Calculations on the reaction O-H* + SnMe(NMe2)3 → O-SnMe(NMe2)2* + HNMe2 (first ligand exchange) on α-cristobalite SiO2(101) with 4.9 single silanols per nm² (1.63 nm² cell) with r2SCAN+rVV10 yield a position of the slab's highest filled level on the vacuum scale prior to the reaction step of -8.31 eV, a lowest unoccupied eigenvalue of the slab prior to the step (E_vac = 0) of -1.60 eV and a change in outward dipole moment per cell from the initial surface to the transition state of 0.70 e Å.